| crystal | symmetry | case | functional | remark | result |
|---|---|---|---|---|---|
| CsLiZnTe2 | I-4m2, no. 119 | - | DFT (LDA) | - | hole mass (harmonic mean over directions) 0.401 m_e; shear modulus (Hill average) 18.63 GPa; Young's modulus (Hill average) 46.59 GPa; elastic constant C11 62.55 GPa; elastic constant C12 14.80 GPa |
| CoNi3Cu2 | P-3m1, no. 164 | - | hybrid DFT (HSE06) | doubtful | formation energy -0.04 eV per atom |
| CuAlS2 | P42/m, no. 84 | - | DFT-PBEsol | - | elastic Debye temperature 191.3 K |
| TlVF8 | Amm2 | on the lattice of TlNbF8 | hybrid DFT (HSE06) | - | calculated smallest direct gap 4.150 eV; median energy of the optical transitions 8.473 eV |
| Y2AgCd | P4/mmm | - | DFT-PBEsol | - | density of states within about 0.2 eV of the Fermi level 1.000 states/eV per atom; mean Fermi velocity 2.792 10⁵ m/s |
| Ti4CoAg | P4/mmm, no. 123 | - | EAM (force field) | doubtful: it relaxed to a cell whose proportions differ from the given one's by over 8% | elastic constant C44 62.08 GPa; Poisson's ratio (Hill average) 0.352; longitudinal speed of sound in a polycrystal 5.090 km/s; transverse speed of sound in a polycrystal 2.431 km/s; elastic Debye temperature 318.8 K |
| BaCaSn2O6 | P4/mmm, no. 123 | - | DFT-PBEsol | - | volume 13.5 Å³ per atom |
| BaYFeNiO5 | P4mm | - | DFT-PBEsol | doubtful | reflectance at 589 nm 34.30 %; refractive index at 589 nm 1.579; extinction coefficient at 589 nm 1.721; refractive index at 193 nm 2.174; extinction coefficient at 193 nm 0.739 |
| ZnLuAlSe4 | I-4, no. 82 | - | hybrid DFT (HSE06) | - | mean electron effective mass 0.41 electron masses |
| YAg5 | C2/m, no. 12 | - | r2SCAN+SOC | doubtful: it includes the strain energy of another functional's geometry | formation energy -0.11 eV per atom |
| Fe2Ni9As | P4/mmm, no. 123 | at 7.5 GPa | optPBE-vdW | - | net magnetic moment 0.84 μB per atom |
| Pt2FeCo | Imm2, no. 44 | - | DFT-PBEsol | - | density of states within about 0.2 eV of the Fermi level 1.008 states/eV per atom; mean Fermi velocity 2.599 10⁵ m/s; spin polarisation near the Fermi level -63.62 %; largest spin moment on one atom 2.903 μB; magnetocrystalline anisotropy (positive for an easy axis) -0.665 meV/atom; magnetocrystalline anisotropy per volume (positive for an easy axis) -8.051 MJ/m³ |
| BaBiS3 | Pm-3m, no. 221 | - | TM | - | formation energy -0.96 eV per atom |
| DyAgCu4 | F-43m | +1% biaxial strain in the (111) plane | PET-OMat-S (machine-learned potential) | - | volume 15.2 Å³ per atom |
| C17H10N5O8Se4 | P-1, no. 2 | - | HSE06+D3(BJ) | doubtful: the cell isn't fully relaxed | mean electron effective mass 4.90 electron masses |
| LaFeS3 | Pnma, no. 62 | - | DFT (r2SCAN) | - | net magnetic moment 0.63 μB per atom |
| K2BaIrO5 | Immm, no. 71 | - | DFT (r2SCAN) | doubtful | longest distance from Ir to its first shell of neighbours 1.948 Å |
| Cd2GeSiAs4 | I-42m | - | PET-MAD-S 1.6 (machine-learned potential) | - | shear modulus (Hill average) 29.20 GPa; Young's modulus (Hill average) 75.66 GPa; elastic constant C11 83.00 GPa; elastic constant C12 49.06 GPa; elastic constant C13 47.70 GPa; elastic constant C33 102.3 GPa |
| NpB2Si | R-3m, no. 166 | - | PET-OMat-S (machine-learned potential) | - | lowest optical phonon at the zone centre (negative if imaginary) -167.1 cm⁻¹ |
| Ti3Mo5 | P4/mmm, no. 123 | - | HSE03 | - | density of states within about 0.2 eV of the Fermi level 0.956 states/eV per atom |
| CsRbSrH4 | Cmcm, no. 63 | cell parameters taken from CsRbCaH4 | DFT (r2SCAN) | - | calculated smallest direct gap 3.263 eV |
| Mg2HgZnTe4 | Pm, no. 6 | - | DFT (r2SCAN) | - | formation energy -0.70 eV per atom |
| PbAg2GeO4 | I222, no. 23 | - | hybrid DFT (HSE06) | - | volume 15.0 Å³ per atom |
| WO2 | R3m, no. 160 | - | rev-vdW-DF2 | - | bulk modulus 109 GPa |